- Be2KBO3F2 (space group R32, #155), neutral fluorine vacancy (V_F), 36-atom cell: r²SCAN+rVV10 M_tot per cell 1 μB, largest single-site spin moment (m_max) 0.052 μB
- ScInO3 (space group R3c, #161), cerium dopant on an indium site (Ce_In), 1 in 8: r²SCAN+rVV10 calculated widest DOS gap near the Fermi level EF 3.486 eV, calculated energy gap between occupied and unoccupied states 0.000 eV
- (0 1 0)-oriented VTaH surface (space group Fdd2, #43), 4.5 Å film: r²SCAN+rVV10 (remark: doubtful: it includes the strain energy of another functional's geometry) E_surf 2.2 J/m²
- Ta2CS (space group R-3m, #166): GGA-PBE calculated band gap Eg 0.0 eV
- NiPtCo2 (space group Pmmm, #47), neutral antisite nickel on the cobalt sublattice (Ni_Co), 32-atom cell, from the pure elements: PET-OMat-S (machine-learned potential) formation energy E_f 0.0 eV
- ordered Hg4.5Zn4.5PS8 (space group Cm, #8), middle pair: r²SCAN minimum P–P separation 4.281 Å
- half-Heusler NiScSb, gold dopant on a nickel site (Au_Ni), 1 in 8: GGA-PBE (remark: doubtful) M_tot per cell 0.235 μB, largest single-site spin moment (m_max) 0.015 μB
- ordered W0.5Mo0.5Te2 (space group P21/m, #11): rVV10 mean density of states in a window of roughly ±0.4 eV centred on EF 0.327 states/eV per atom
- Ga5InTe6 (space group Cm, #8), 2D form, 2 layers: r²SCAN+rVV10 VBM depth below vacuum 5.1 eV
- TiWC2 (space group R-3m, #166): MACE-MPA-0 (machine-learned potential) heat of formation -0.5 eV atom⁻¹
- defect stannite zinc indium selenide (space group I-42m, #121): GGA-PBE lattice constant a 5.859 Å, unit cell dimension c 11.54 Å, ρ_calc 5.119 g/cc, avg. NN distance rNN 2.536 Å, shortest nearest-neighbor distance 2.498 Å [experimental value: a = 5.71, c = 11.449 Å (defect zincblende, MgIn2Te4 type); ZnIn2Se4 (defect chalcopyrite, I-4): density = 5.44 g/cm³]
- HfZrS3Te (space group P3m1), neutral S vacancy (site 2 of 3), 24-atom cell: r²SCAN+rVV10 mean density of states in a window of roughly ±0.4 eV centred on EF 0.315 states/eV per atom
- ZrHf2Se3S2Te, 2D form: LDA VBM depth below vacuum 5.4 eV
- WPI (space group P63mc, #186), 2D form, 1 layer: r²SCAN+rVV10 cleaving energy 1.0 J/m²
- (11-20)-oriented Al3ZnC3 surface (space group R3m, #160), 8.4 Å film: GGA-PBEsol E_surf 1.9 J/m²
- ordered Hf0.5Zr0.5O2 (space group Pmma, #51): GGA-PBE calculated widest DOS gap near the Fermi level EF 4.329 eV, calculated energy gap between occupied and unoccupied states 4.329 eV